Simulation summary

| Crystal | Symmetry | System | Theory | Remark | Result |
|---|---|---|---|---|---|
| TiMo4 | R-3m | on the lattice of CrMo4 | PBEsol+SOC | - | density of states within about 0.2 eV of the Fermi level 0.533 states/eV per atom |
| tetragonal ZnZr5 | P4/mmm | - | r²SCAN+SOC | - | density of states within about 0.2 eV of the Fermi level 1.232 states/eV per atom |
| tetragonal Cr5V3 | P4/mmm | - | DFT-HSE06 | - | density of states within about 0.2 eV of the Fermi level 0.467 states/eV per atom |
| tetragonal InTa3 | P4/mmm | +0.8% uniaxial strain along [001] | HSE12s | - | density of states within about 0.2 eV of the Fermi level 0.430 states/eV per atom; mean Fermi velocity 4.657 10⁵ m/s |
| tetragonal Ni2RuW | P4/mmm | - | MS2 | - | density of states within about 0.2 eV of the Fermi level 0.764 states/eV per atom; mean Fermi velocity 2.799 10⁵ m/s |
| rhombohedral NbZrPb2O6 | R3m | - | HSE03 | doubtful: a missing or small moment may come from starting with too little spin, or none | density of states within about 0.2 eV of the Fermi level 0.373 states/eV per atom |
| monoclinic Pt2HfGe3 | Pm | - | MS-PBEl | - | density of states within about 0.2 eV of the Fermi level 0.553 states/eV per atom |
| rhombohedral ScCdSe2 | R-3m | - | DFT-HSE06 | - | density of states within about 0.2 eV of the Fermi level 0.565 states/eV per atom; mean Fermi velocity 3.794 10⁵ m/s; shear modulus (Hill average) 23.11 GPa; Young's modulus (Hill average) 59.40 GPa; elastic constant C11 90.10 GPa; elastic constant C12 26.67 GPa |
| orthorhombic RuW | Cmmm | - | DFT (LDA) | - | density of states within about 0.2 eV of the Fermi level 0.486 states/eV per atom; mean Fermi velocity 4.821 10⁵ m/s |
| trigonal Ta2Si | P-3m1 | -3% biaxial strain in the (10-10) plane | mBEEF | - | density of states within about 0.2 eV of the Fermi level 0.393 states/eV per atom; mean Fermi velocity 5.663 10⁵ m/s; energy relative to the unstrained cell 13.23 meV/atom; mean in-plane stress, positive in tension -4.776 GPa |
| cubic Ni4CdSc | F-43m | +2% uniaxial strain along [001] | r²SCAN+SOC | - | density of states within about 0.2 eV of the Fermi level 0.639 states/eV per atom; energy relative to the unstrained cell 2.718 meV/atom; uniaxial stress, positive in tension 3.270 GPa |
| HfZrCS | P63mc | - | DFT-PBEsol | - | density of states within about 0.2 eV of the Fermi level 0.193 states/eV per atom; shear modulus (Hill average) 130.1 GPa; Young's modulus (Hill average) 316.4 GPa; elastic constant C11 330.5 GPa; elastic constant C12 98.71 GPa; elastic constant C13 117.3 GPa |